Calculated properties

According to r2SCAN with semicore states, a Ga atom (bonded to 4 O at 1.86 to 1.94 Å) in underdense amorphous InGaZnO4 of density 5.24 g/cm³ (defect-free quenched configuration #2) (remark: such values missed their lab check; a learned potential made the glass) has a quadrupole coupling C_Q of ⁷¹Ga of 21.2 MHz.
According to r2SCAN+rVV10, the reaction Si-H + H2O → Si-OH + H2 of one molecule with one Si-H bond in hydrogenated amorphous silicon nitride (SiN:H) with 20% H (modelled as Si44N62H26) (at one 1.47 Å bond picked as typical, with the attacked Si bonded to 1 H and 3 N, and the leaving H to 1 Si, in the product) (remark: the glass is a bond-switching model) has a Bader charge of the attacked Si of 3.13 e and a Bader charge of the molecule's O of -1.46 e.
According to CCSD(T)//ωB97X-D3(BJ), the gas-phase dissociative electron attachment e⁻ + InH2(OEt) → InH(OEt) + H⁻ (remark: not checked against measurements) has a thermochemical threshold energy at 0 K of 2.24 eV.
At the LDA level, La-doped wurtzite GaN with La on 8.33% of cation sites ((0001) film, equibiaxial strain 0%, one SQS realization, cell contents Ga44La4N48) (remark: not checked against measurements) shows an electromechanical coupling kt² of 2.5 %.
According to r2SCAN+rVV10, an F atom (bonded to Ta of the surface; F-surface Ta 1.91 Å; one of 3 alike) of reacted hexafluorobutadiene (split into C4F2 (on N and Ta) and 4 × F (on Ta)) on clean (100) facet of the cubic polymorph of TaN (distorted structure) (θ = 0.65 nm⁻²) (remark: the thin slab distorts; the surface is metastable, as it has a lower form; other products may be lower) has a height above the adsorbate-free surface's top heavy atom of 1.4 Å.
According to r2SCAN+rVV10, the reaction [C2H4S2]H* + MoO2Cl2 → [C2H4S2]MoO2Cl* + HCl at a full inhibitor layer of 1,2-ethanedithiol (bound by ethanedithiol + NH2* → C2H5S2* + NH3; 3.4 per nm²) on amorphous Si3N4 surface with 4.3 NH2 nm⁻² and 4.3 NH nm⁻² (surface cell area 1.16 nm²) (remark: one patch of a glass that a learned potential made; the reference layer relaxed to a lower form; the slab has a lower form) has a Bader charge of the reacting S atom at the transition state of -0.46 e, a Bader charge of the reacting H atom at the transition state of 0.34 e, a Bader charge of the reacting Mo atom at the transition state of 2.40 e and a Bader charge of the reacting Cl atom at the transition state of -0.45 e.
At the PBEsol ΔSCF on r2SCAN+rVV10 geometries level, a surface Ti atom (bonded to 5 N, and to C of the adsorbate; level with the adsorbate-free surface's top heavy atom) beside intact adsorbed 1,3-dimethylimidazol-2-ylidene on bare TiN(100) surface (θ = 0.86 nm⁻²) (remark: its lab check passed, but had no case like this; its calibration, in a metal, may not carry over; the hole is probably overscreened in this small cell) shows a core-level Ti 2p3/2 binding energy (from the Fermi level, calibrated to one measured line) of 454.88 eV.
According to r2SCAN+rVV10, Ga+V co-substituted Hf0.5Zr0.5O2 with the tetragonal P42/nmc structure (cation-site fractions: 9.38% Ga, 9.38% V) (fully relaxed Hf13Zr13Ga3V3O64 supercell, one special quasi-random structure) (remark: not checked against measurements; the tetragonal cell is distorted, and is tetragonal only on average) has a Hill bulk modulus of 154 GPa and a Hill shear modulus of 58 GPa.
At the r²SCAN level, m-ZrO2 (space group P21/c) with substitutional Y at 6.25% and Si at 3.12% of cation sites plus charge-compensating vacancies at 1.56% of O sites (fully relaxed Zr29Y2SiO63 supercell, one special quasi-random structure) (remark: not checked against measurements) shows an energy relative to the polar Pca21 phase of -38.0 meV per formula unit.
According to r2SCAN+rVV10, one CO molecule in hydrogenated amorphous SiC with 42 atomic percent hydrogen (simulated as Si40C44H60) (remark: not checked against measurements; the glass is a bond-switching model; for the intact gas, which may also react with the glass; in some cells a lower path may be missing) has a barrier to permeation (highest point of the easiest path through the glass, relative to the free gas, median over 5 cells) of 1.73 eV, a barrier to permeation with zero-point energy (highest point of the easiest path through the glass, relative to the free gas, median over 5 cells) of 1.79 eV, a barrier to diffusion (highest point of the easiest path through the glass, relative to the lowest site, median over 5 cells) of 1.63 eV and a barrier to diffusion with zero-point energy (highest point of the easiest path through the glass, relative to the lowest site, median over 5 cells) of 1.63 eV.
According to transition-state theory on rev-vdW-DF2//r2SCAN+rVV10, the reaction O-H* + Mo(cht)(CO)3 → O-Mo(CO)3(cht·H)* (Mo(cht)(CO)3 = tricarbonyl(cycloheptatriene)molybdenum) on Cu2O(100) with 5.6 bridging OH per 100 Å² (model for the native oxide on copper) (1.43 nm² periodic slab, gas held at 10 Pa) (remark: this method missed its lab check on sticking probabilities; a higher saddle may lie on the way; the product can fall back, so it assumes a further step that takes 1 s; with estimated vibrations) has a log10 of the net rate per site in s⁻¹, ignoring competing reactions (150 °C) of -11.0, a log10 of the net rate per site in s⁻¹, ignoring competing reactions (250 °C) of -11.8, a log10 of the net rate per site in s⁻¹, ignoring competing reactions (350 °C) of -12.4 and a log10 of the net rate per site in s⁻¹, ignoring competing reactions (450 °C) of -12.8.
According to r2SCAN+rVV10//rev-vdW-DF2, CH3CCH(a) → CH3CC(a) + H(a) on the Ni(111) facet (remark: not checked against measurements) has a reaction energy (each species adsorbed separately) of 0.25 eV.
According to r²SCAN, substitutional tin (Sn_In) with additional hydrogen near the a-Al2O3/a-In3GaZn2O8 heterointerface (2.4 Å into the a-In3GaZn2O8 from interface 1) (remark: one site in one model; not checked against measurements) has a binding energy (positive if bound) relative to interstitial H 5.3 Å into the amorphous In3GaZn2O8 (Fermi level at the VBM of amorphous In3GaZn2O8) of -0.54 eV, a binding energy (positive if bound) relative to interstitial H 5.3 Å into the amorphous In3GaZn2O8 (Fermi level at mid-gap of amorphous In3GaZn2O8) of -0.54 eV and a binding energy (positive if bound) relative to interstitial H 5.3 Å into the amorphous In3GaZn2O8 (Fermi level at the CBM of amorphous In3GaZn2O8) of -0.54 eV.
According to LAK, orthorhombic Li2La2Si3 (space group No. 63) (r2SCAN cell and atomic positions, with b > c > a) has a ballistic conductance per area (across the (001) plane) of 0.102 ×10¹⁵ S/m², a ballistic conductance per area (across the (100) plane) of 0.0957 ×10¹⁵ S/m², a ballistic conductance per area (across the (010) plane) of 0.0539 ×10¹⁵ S/m², a ballistic conductance per area (across the (110) plane) of 0.0949 ×10¹⁵ S/m², a ballistic conductance per area (across the (101) plane) of 0.0981 ×10¹⁵ S/m² and a ballistic conductance per area (across the (011) plane) of 0.0981 ×10¹⁵ S/m².
According to rev-vdW-DF2//r2SCAN+rVV10, α-quartz SiO2(0001) (9.7 geminal silanols per nm²) with adsorbed SiH4 (0.70 intact molecules per nm²) (remark: the same calculation in r2SCAN+rVV10 missed its lab check) has an adsorption energy (negative if bound) of -0.17 eV.
According to r2SCAN+rVV10, Cd on Ga's site in free-standing monolayer GaS (remark: such values missed their lab check) has a transition level above valence band (+1/0) of 0.15 eV, a transition level below conduction band (+1/0) of 2.65 eV, a transition level relative to the vacuum level (+1/0) of -6.34 eV, a transition level above valence band (0/-1) of 0.95 eV, a transition level below conduction band (0/-1) of 1.86 eV and a transition level relative to the vacuum level (0/-1) of -5.54 eV.
According to RPBE, Si-site Co at the coincidence heterointerface of CoSi2(111) (Si termination) with TaN(0001) (WC prototype, Ta termination) (interface area per antisite atom 0.86 nm², commensurate at 7:12 surface cells, 10.9° twist, TaN strains -2.2% / -2.2%) (remark: not checked against measurements; an idealized interface, with no sites tried inside the TaN; the antisite atom relaxes over 1 Å off that site) has a segregation energy from a substitutional site in bulk CoSi2 (negative if bound) (most stable site) of -0.63 eV.
At the DD-RSH-CAM level, Pb_Y in C-type Y2O3 (Wyckoff 8a site, 6-fold coordinated by O, mean neighbour distance 2.28 Å) (remark: the carriers may be the host's own; a charge may not be stable; this method missed its lab check) shows a lowest stable charge of -3 e.
According to CCSD(T)//PBE0-D3(BJ), the gas-phase reaction PBr3 + NH3 → PBr2(NH2) + HBr (remark: not checked against measurements) has a reaction enthalpy at 298 K of 2.8 kJ/mol.
According to ωB97M-V/SMD//B3LYP-D4, H3PO4-mediated W–O bond scission in the WO3 model cluster WO2(OH)-OWO2OH in water (with 3 extra explicit water molecules and 1 M etchant, route where the new group first attaches to the metal) (remark: this method missed its lab check; the change with temperature is unreliable; rough, as its top isn't a saddle; the metal has fewer neighbors than in many solids, so may react far more easily than its film; the metal may hold too few waters; ωB97M-V's barriers on metals are below measured ones; forms with a further bridge, which can be much lower, were left out) has a Gibbs energy barrier at 80 °C (largest rise from the reactants or any minimum reached first) of 43.9 kJ/mol, a log10 of the Eyring rate per bond in s⁻¹ (80 °C, 1 mol/L of etchant) of 6.4, a Gibbs energy barrier at 160 °C (largest rise from the reactants or any minimum reached first) of 45.0 kJ/mol and a log10 of the Eyring rate per bond in s⁻¹ (160 °C, 1 mol/L of etchant) of 7.5.
According to harmonic transition-state theory on rev-vdW-DF2, the reaction CH3CHC* → CH2CHC* + H* on Al-terminated θ-CuAl2(001) (remark: this method missed its lab check on barriers) has a log10 of the forward rate constant in s⁻¹ (200 °C) of 3.4, a log10 of the forward rate constant in s⁻¹ (300 °C) of 5.0, a log10 of the forward rate constant in s⁻¹ (400 °C) of 6.2 and a log10 of the backward rate constant in s⁻¹ (300 °C, per site at unit coverages) of 6.1.
At the TASK level, defect complex V_O + 2 H near the heterointerface of an amorphous Al2O3 film on amorphous InGaZnO4 (6.6 Å into the a-InGaZnO4 from interface 2) (remark: one site in one model; shallow levels aren't counted; the passivant doesn't stay bonded at the defect; a nearby site is lower; a lower state of another sort isn't counted; includes a wider rearrangement of the stack) shows a stable charge with the Fermi level at the VBM of amorphous InGaZnO4 of 4 e and a stable charge with the Fermi level at the CBM of amorphous InGaZnO4 of 2 e.
At the optB88-vdW//PBE0-D3(BJ) level, the gas-phase reaction Al(N(CH3)2)Cl2 → AlCl2 + N(CH3)2 (remark: not checked against measurements) shows a reaction enthalpy at 298 K of 361.8 kJ/mol.
According to r2SCAN ΔSCF, an added O atom (bonded to 2 Hf at 1.88 to 1.95 Å with an angle of 137°; 4.3 Å into the amorphous HfO2 from the electrode's outer plane) at interstitial O (4.3 Å into the amorphous HfO2 from the electrode's outer plane) in a stack of amorphous HfO2 between TiN(001) electrodes with 5.2 more O per nm² (remark: atoms' shifts narrowly missed their lab check; one small model of the interface; the stack has a lower, rebuilt form; includes a wider rearrangement of the stack; atoms move off their sites; the shift's zero is unsure by a few tenths of an eV) has a core-level O 1s binding-energy shift (relative to the mean line 3 to 5.5 Å from the metal in the amorphous HfO2 without the defect) of -0.49 eV.